[r2SCAN+rVV10 with HSE06 band edges] I4/mcm Zr2Ni(110) on F-43m InSb(111)A (remark: this method failed a lab check: a barrier's change between two metals on one substrate): hole barrier = 0.135 eV
[r2SCAN+rVV10 with HSE06 band edges] Pm-3m HfIr₃(110)/I4mm Pb₂ZrTiO₆(110) [perovskite (100)] (remark: this method failed a lab check: a barrier's change between two metals on one substrate): hole barrier = 2.21 eV
[r2SCAN with HSE06 band edges] Sb3Ti on amorphous HfSiO4 (remark: a learned potential made the glass; doubtful): hole barrier = 4.17 eV
[r2SCAN with HSE06 band edges] interface between AlTl and a-Al₂O₃ (remark: a learned potential made the glass; doubtful): hole barrier = 4.73 eV
[r2SCAN with hybrid band edges] a-AlLuO₃ deposited on GaN (remark: a learned potential made the glass): hole barrier = 1.33 eV
[r2SCAN with HSE06 band edges] interface between CaPd and a-HfO₂ (remark: a learned potential made the glass; doubtful): hole barrier = 4.54 eV
[r2SCAN with HSE06 band edges] TaV on amorphous SiO2 (remark: a learned potential made the glass; doubtful): hole barrier = 5.08 eV
[r2SCAN with HSE06 band edges] interface between Hf₃Sr and a-ZrO₂ (remark: a learned potential made the glass; doubtful): hole barrier = 4.33 eV
[r2SCAN+rVV10 with HSE06 band edges] Fm-3m Pt(111) on R-3m Bi2Se3(0001) (remark: this method failed a lab check: a barrier's change between two metals on one substrate): hole barrier = 0.852 eV
[r2SCAN with HSE06 band edges] Bi3Ta on amorphous Al2O3 (remark: a learned potential made the glass; doubtful): hole barrier = 3.87 eV
[r2SCAN with hybrid band edges] a-Y₀.₆Ge₀.₄O₁.₇ deposited on GaN (remark: a learned potential made the glass): hole barrier = 1.30 eV
[r2SCAN with hybrid band edges] a-Al₀.₅La₀.₅O₀.₉₁N₀.₃₉ deposited on GaN (remark: a learned potential made the glass): hole barrier = -0.426 eV